{"formula": "alpha-Al2O3", "sg": "R-3c", "case": "Ge on Al's site next to a vacancy of O, net spin 1 μB at charge -2 and 0 μB at charge -3", "xc": "r²SCAN", "remark": "the same atoms are lower as another defect; a lower electronic state was found; such values missed their lab check", "emission linewidth at 0 K for hole capture by the -3 charge state [eV]": 0.63}
{"formula": "wurtzite AlN", "sg": "P63mc", "case": "Ca on Al's site next to Ca on Al's site, charge +1, spin 3/2, about C1 symmetry, nucleus: Al with 4 N at 1.86 to 1.90 Å, 3.92 Å from the atom with the most spin", "xc": "r2SCAN on HSE06 geometries", "remark": "the ground state is unsure", "²⁷Al C_Q [MHz]": 5.81, "spin-up minus spin-down electron count in the atom's Voronoi cell [electrons]": -0.006}
{"formula": "a 5-atom Fe cluster on β-Si3N4(10-10) with 4.5 NH2 and 4.5 NH per nm²", "case": "lowest form found, unreacted with the surface", "xc": "PBEsol", "remark": "the same calculation in r2SCAN+rVV10 missed its lab check", "formation energy per atom relative to the bulk metal [eV]": 2.16, "per-atom atomization energy of the supported cluster, to free atoms and the bare surface [eV]": 3.50}
{"formula": "Ta2AlC", "sg": "P6_3/mmc", "case": "Na diffusing by the vacancy mechanism, occupying the Al lattice site, associated with a missing Al atom", "xc": "optB86b-vdW on r2SCAN geometries", "remark": "the same calculation in r2SCAN missed its lab check", "E_a for diffusion at constant c_v [eV]": 0.95}
{"formula": "a-In–Ga–Zn–O with cation ratio In:Ga:Zn = 2:1:3", "case": "Ga atom (bonded to 4 O; 3.38 Å from the defect) at an O vacancy (charge 0; the missing O was bonded to 2 In and 1 Zn; nearest metals In at 2.0 Å, Zn at 2.3 Å, In at 2.6 Å, Zn at 2.6 Å and In at 3.0 Å)", "xc": "HSE06 on r2SCAN geometries", "remark": "such values missed their lab check; a learned potential made the glass; it may ionize in a larger cell", "C_Q(⁷¹Ga) [MHz]": 19.5}
{"formula": "monoclinic HfO2(-111) fluorinated to 18.3 F atoms/nm²", "case": "surface F atom (bonded to 3 Hf; 3.5 Å below the adsorbate-free surface's top heavy atom; one of 2 alike) beside intact adsorbed AlEt3, coverage 0.76 × 10¹⁴ cm⁻²", "xc": "r2SCAN+rVV10", "remark": "the surface is metastable, as it has a lower form; partly dissociated, with a bond stretched by over 18%; a bond of the surface opens", "shortest F–Hf bond length [angstrom]": 2.13, "longest F–Hf bond length [angstrom]": 2.55}
{"formula": "a-GaZnO (Ga:Zn = 1:1)", "case": "O atom (neighbours Ga at 1.93 Å (which has 4 O), Zn at 1.94 Å (4 O), Ga at 2.00 Å (3 O), Zn at 2.07 Å (4 O); 1.7 Å from the defect) at an O vacancy (charge 0; the missing O was bonded to 2 Ga and 1 Zn; nearest metals Ga at 1.4 Å, Zn at 1.8 Å, Ga at 2.0 Å, Zn at 3.1 Å and Zn at 3.2 Å)", "xc": "r2SCAN ΔSCF", "remark": "not checked against measurements; a learned potential made the glass", "ΔE_B(O 1s) with respect to the pristine-film O average [eV]": 0.26}
{"formula": "a-In–Ga–Zn–O with cation ratio In:Ga:Zn = 1:3:2", "case": "Ga atom (bonded to 4 O; 3.47 Å from the defect) at an O vacancy holding one H (charge -1; as H on metal; the missing O was bonded to 2 Ga and 1 Zn; nearest metals Ga at 1.5 Å, Ga at 1.6 Å, Zn at 2.0 Å, Ga at 3.5 Å and Zn at 3.5 Å)", "xc": "LAK on r2SCAN geometries", "remark": "such values missed their lab check; a learned potential made the glass; metals trap two of the electrons, and in HSE06 such forms are almost never as stable as charge +1", "C_Q(⁷¹Ga) [MHz]": 16.7}
{"formula": "amorphous In-Ga-Zn oxide (In:Ga:Zn = 4:1:1)", "case": "O atom (bonded to 3 In; 3.67 Å from the defect) at interstitial H (charge -1; as H on metal; nearest metals Ga at 1.6 Å, In at 2.0 Å, In at 3.1 Å, In at 3.3 Å and In at 3.4 Å)", "xc": "LAK on r2SCAN geometries", "remark": "such values missed their lab check; a learned potential made the glass; usually not the lowest form at this charge; includes a lasting rearrangement of the glass", "C_Q(¹⁷O) [MHz]": 4.75}
{"formula": "C", "sg": "Fd-3m", "case": "Sn on C's site next to a vacancy of C, net spin 1 μB at charge +1 and 2 μB at charge 0", "xc": "HISS + one-dimensional multiphonon theory with HSE06 coupling", "remark": "from an extrapolated curve; other routes probably dominate; such values missed their lab check badly, and real capture can be far faster", "direct nonradiative multiphonon hole capture cross section at room temperature, initial charge state 0 [cm²]": 6.8e-19}
{"formula": "aqueous half-reaction [VOF(OH)2] + 2 H2O + H⁺ + e⁻ ⇌ [VOF(OH)(H2O)3]", "xc": "PBE0-D3(BJ)/SMD//B3LYP-D4 with 12 explicit outer waters", "remark": "the method's mean absolute error on like measurements is 0.19 V; a species often fell apart among outer waters; a structure keeps a stray imaginary mode", "standard reduction potential vs. SHE [V]": 0.69}
{"formula": "a bilayer of BiTeCl (Cl-Bi-Te from the bottom) on BiTeCl (Te-Bi-Cl from the bottom) in AbC BcA stacking", "case": "sites lettered from the bottom, anions in capitals", "xc": "HSE06-D3(BJ) on r2SCAN+rVV10 geometries", "remark": "not checked against measurements; sensitive to the layer spacing, which this method didn't relax", "total energy referenced to the AbC AbC stacking order [meV per unit cell]": -11.80}
{"formula": "rock-salt MgO", "case": "Re atom occupying a Mg lattice site, ground-state configuration in each charge state", "xc": "r²SCAN", "remark": "not checked against measurements", "V_rel (q = +2, E_F = VBM) [Å³]": 6.3, "relaxation volume in charge state +2 with the Fermi level at the conduction band minimum [Å³]": 26.0}
{"formula": "a-In–Ga–Zn–O with cation ratio In:Ga:Zn = 2:3:1", "case": "O atom (bonded to 2 In and 1 Ga; 3.09 Å from the defect) at interstitial H (charge +1; as a hydroxyl; nearest metals Ga at 2.5 Å, In at 2.6 Å, Ga at 2.7 Å, In at 2.9 Å and Ga at 2.9 Å)", "xc": "HSE06 on r2SCAN geometries", "remark": "such values missed their lab check; a learned potential made the glass", "C_Q(¹⁷O) [MHz]": 4.62}
{"formula": "4H-SiC(0001) surface with 1 ML OH (one per outermost Si atom)", "case": "ordered monolayer of the aminosilane C10H16F9NSi (O-H* + R-SiMe2(NMe2) → O-SiMe2R* + HNMe2, R = 1H,1H,2H,2H-perfluorohexyl), surface density 2.04 molecules per nm², 1 in each cell", "xc": "r2SCAN+rVV10 on rev-vdW-DF2 geometries", "remark": "not checked against measurements; on the hexagonally stacked one of this polytype's two terraces", "energy of reaction per attached molecule starting from the unfunctionalised substrate and the gas (negative if downhill) [eV]": -0.88}
{"formula": "(01-12)-oriented InF3 surface", "case": "ligand transfer F* + Al(C2H5)3 → C2H5* + AlF(C2H5)2, which hands C2H5 to a top In atom (originally bonded to 6 F), 1.17 nm² slab cell", "xc": "RPBE//r2SCAN+rVV10", "remark": "r2SCAN+rVV10 missed its lab check on barriers; a lower path may exist; a more strongly bound state lies off this path; the saddle may be that of another motion", "effective activation energy E_a,eff (largest uphill climb from any state to a later one, desorption included) [eV]": 0.40}
{"formula": "diamond cubic Si", "sg": "Fd-3m", "case": "defect pair of a substitutional C dopant and a substitutional In dopant, charge 0, spin 1/2, about Cs symmetry, nucleus: Si with 4 Si at 2.36 Å, 3.78 Å from the atom with the most spin, mean of 2 alike, the higher in isotropic coupling's size of 2 such", "xc": "r2SCAN on HSE06 geometries", "remark": "the cell is far too small for this state", "spin-up minus spin-down electron count in the atom's Voronoi cell [electrons]": 0.020}
{"formula": "β-Ga2O3", "sg": "C2/m", "case": "defect pair of a Ca atom occupying a Ga lattice site and a Sn atom occupying a Ga lattice site, charge +1, spin 1/2, on the Ga site with 6 O at a mean 2.00 Å and the Ga site with 6 O at a mean 2.00 Å, about C1 symmetry, nucleus: Sn with 6 O at 2.02 to 2.10 Å, part of the defect, 5.03 Å from the atom with the most spin", "xc": "PBEsol on HSE06 geometries", "remark": "the isotropic part lacks core polarization", "isotropic ¹¹⁹Sn hyperfine coupling constant A_iso [MHz]": 5.18, "axial component b of the tin-119 hyperfine tensor (A∥ = A_iso + 2b) [MHz]": -0.17}
{"formula": "F occupying the oxygen site in amorphous 5:1:6 In-Ga-Zn oxide", "xc": "HSE06 (relaxed in HSE06)", "remark": "a learned potential made the glass; not checked against measurements; a lower hop is often missed; one hop doesn't show how mobile it is", "σ_site of the lowest single-jump barrier for F migration, charge +1 [eV]": 0.57}
{"formula": "TMS-silylated amorphous SiO2 with 2.1 O-SiMe3 and 2.1 OH per nm²", "case": "O atom (in C5H10O2; bonded to C, and to Si of the surface) of reacted tBuCOOH (turned into C6H13O2 (with CH3 from the slab, on Si)), coverage 0.69 × 10¹⁴ cm⁻²", "xc": "PBEsol ΔSCF on r2SCAN+rVV10 geometries", "remark": "its lab check passed, but had no case like this; one small patch, and a learned potential made the glass; the surface is metastable, as it has a lower form; other products may be lower", "O 1s binding energy (referenced to the vacuum level of the adsorbate-free surface, calibrated to one measured line) [eV]": 536.40, "XPS chemical shift of O 1s from the substrate component [eV]": -1.15}
{"formula": "the reaction Ti(N(CH3)2)3Cp(g) + 25/8 SiH2I2(g) → TiSi(s) + SiI4(g) + 3 CH3NCH2(g) + 5/2 C2H4(g) + 9/8 SiI2(g) + 17/8 H2(g)", "xc": "CCSD(T) with measured sublimation enthalpies and rev-vdW-DF2's formation energy of the solid", "ΔH_298K for the reaction [eV]": 5.31}
{"formula": "Ni(CO)4 adsorbed on the Al/Ni termination of NiAl(110)", "xc": "r2SCAN+rVV10//rev-vdW-DF2", "remark": "the same calculation in rev-vdW-DF2 missed its lab check on binding energies", "harmonic Gibbs free energy of adsorption at 10 Pa and 200 °C [eV]": -0.81, "harmonic Gibbs free energy of adsorption at 10 Pa and 300 °C [eV]": -0.54, "harmonic Gibbs free energy of adsorption at 10 Pa and 400 °C [eV]": -0.28}
{"formula": "acid-assisted hydrolytic rupture of the Si–Cl bond in Si(SiH3)3–Cl (a cluster mimicking halogen-etched silicon) by the H3O⁺ ion in aqueous media", "case": "1 extra explicit H2O, 1 M etchant, direct path, no adduct", "xc": "r2SCAN-D4/SMD//B3LYP-D4", "remark": "this method missed its lab check; a structure keeps a stray imaginary mode; with so few waters the separated reactants lie too high, so the etchant seems too reactive", "Gibbs free energy change from the separated reactants to the product complex at 25 °C [kJ/mol]": 80.6}
{"formula": "a-In–Ga–Zn–O with cation ratio In:Ga:Zn = 1:1:2", "case": "O atom (bonded to 2 In and 2 Zn; 3.15 Å from the defect) at an O vacancy holding one H (charge -1; as H on metal; the missing O was bonded to 1 In, 1 Ga and 1 Zn; nearest metals Ga at 1.7 Å, In at 2.2 Å, Zn at 2.4 Å, Zn at 3.1 Å and Zn at 3.2 Å)", "xc": "HSE06 on r2SCAN geometries", "remark": "such values missed their lab check; a learned potential made the glass; it may ionize in a larger cell; metals trap two of the electrons, and in HSE06 such forms are almost never as stable as charge +1", "C_Q(¹⁷O) [MHz]": 2.51}
{"formula": "the gas-phase dissociation Co(CO)(NO)(NMe3) → Co(CO)(NO) + NMe3", "xc": "PBE0-D3(BJ)//ωB97X-D3(BJ)", "remark": "not checked against measurements", "dissociation energy at 0 K [eV]": 1.25}
{"formula": "near-interface carbon interstitial in Al2O3/4H-SiC(0001)", "case": "1.0 Å into the amorphous Al2O3 from interface 1, the Si face, (0001), of 4H-SiC against Al2O3, bonded to 1 O + 1 Si at charge +2, bonded to 1 Al + 1 H + 1 O + 1 Si at charge -2", "xc": "HSE06", "remark": "one site in one model; includes a wider rearrangement of the stack; this method missed its lab check", "fixed-geometry +2 → +1 level above the valence-band edge of 4H-SiC [eV]": 2.55, "reorganization energy in the final charge state, q = +2 → +1 [eV]": 1.45, "fixed-geometry +1 → +2 level above the valence-band edge of 4H-SiC [eV]": -0.20, "reorganization energy in the final charge state, q = +1 → +2 [eV]": 1.30, "offset ΔQ of the potential energy minima in the configuration coordinate diagram, +2/+1 [amu^½ Å]": 3.2}
{"formula": "a single Co adatom at a B step (with a triangular microfacet) of Mg(0001)", "xc": "transition-state theory on r2SCAN+rVV10", "remark": "this method missed its lab check on barriers; the search for paths was incomplete; the adatom is metastable, as it's lower once it enters or rearranges the surface; a saddle lies slightly off the traced path", "hopping rate per path for step descent at 25 °C [s⁻¹]": 400000, "hopping rate per path for step descent at 100 °C [s⁻¹]": 9.4e+06, "hopping rate per path for step descent at 250 °C [s⁻¹]": 3.4e+08, "hopping rate per path for step descent at 400 °C [s⁻¹]": 2.5e+09}
{"formula": "reaction MoI* + H* → Mo* + HI* on Mo/Si-terminated tetragonal MoSi2(110)", "xc": "RPBE//rev-vdW-DF2", "remark": "this method puts whole depositions too far uphill", "reaction energy with each species adsorbed separately [eV]": 1.71}
{"formula": "θ-TaN(0001), with a full layer of NH in the places of the next N", "case": "C atom (in C3H9Si; bonded to 3 H and Si; one of 3 alike) of the adsorbed product of the step N-H* + SiMe3(NMe2) → N-SiMe3* + HNMe2, coverage 1.12 × 10¹⁴ cm⁻²", "xc": "PBEsol ΔSCF on r2SCAN+rVV10 geometries", "remark": "its lab check passed, but had no case like this; an idealized termination; the program warned about the relaxation's electronic state; the slab is probably too thin, so it may be 0.4 eV off; the product may have lower forms; the hole is probably overscreened in this small cell", "binding energy of the C 1s photoemission line (zero at the Fermi level, calibrated using one measured line) [eV]": 284.64}
{"formula": "reaction Rh(CH2CHCH2)(CO)2* → Rh(CH2CHCH)(CO)2* + H* on Si-terminated MnP-type RhSi(011) (axes b < a < c) precovered with 3.8 N(CH3)2 per nm²", "case": "slab cell with a surface area of 1.58 nm²", "xc": "RPBE//rev-vdW-DF2", "E_a,app (from the gas-phase reactant) [eV]": 2.79, "E_TS(covered) − E_TS(clean), both relative to the gas phase [eV]": 2.61}
{"formula": "clean Mo(110) surface", "case": "band of the N-H stretch of NH bonded to three Mo (one mode per cell) at the reacting site after the step NH2* → NH* + H* (earlier: NH2 is adsorbed alone), 1.1 nm² per periodic cell", "xc": "PBEsol", "remark": "the product may have lower forms", "mean length of the bonds involved in the stretch [angstrom]": 1.028}
{"formula": "a-InZnO (In:Zn = 1:2)", "case": "O atom (neighbours Zn at 1.96 Å (which has 5 O), Zn at 1.97 Å (4 O), In at 2.13 Å (6 O), In at 2.25 Å (6 O)), melt-quench model no. 5, without defects, 1 eV smearing, energy calibration from the experimental ZnO peak position", "xc": "r2SCAN with half a core hole", "remark": "not checked against measurements; a learned potential made the glass", "O K-edge absorption cross section at the 1st of 4 peaks [Mb]": 0.83, "X-ray absorption cross-section σ at the 2nd of 4 O K-edge peaks [Mb]": 0.95, "O K-edge XANES peak cross-section (peak 3 of 4) [Mb]": 0.85, "O K-edge NEXAFS peak height (absolute cross section, 4th of 4 peaks) [Mb]": 0.90}